When Al₂BaO₉Sr₂Zr [P3̄m1, No. 164] is calculated with GGA-PBEsol, the speed of sound (shear waves, polycrystal) is 3.840 km s⁻¹ and the θ_D from elastic constants is 553.9 K.
When ordered W₀.₅Mo₀.₅Ru [Cmmm, No. 65] (constrained to the WMoPt₂ lattice) is calculated with OFR2, the density of states within about 0.2 eV of the Fermi energy is 1.208 states/eV per atom and the Fermi-surface average of v_F is 4.377 10⁵ m/s.
When Ga₃TiV₂ [Cmmm, No. 65] is calculated with MS-PBEl, the density of states within about 0.2 eV of the Fermi energy is 0.495 states/eV per atom.
We ran r²SCAN on Cd₂O₇V₂ [C2/m, No. 12] and found that its arithmetic mean of the Voigt and Reuss shear moduli is 29.68 GPa, its Young's modulus (Voigt–Reuss–Hill average) is 80.69 GPa, its ν_VRH is 0.359, its longitudinal sound velocity v_l (polycrystalline) is 5.381 km s⁻¹, its speed of sound (shear waves, polycrystal) is 2.521 km s⁻¹ and its θ_D from elastic constants is 349.1 K.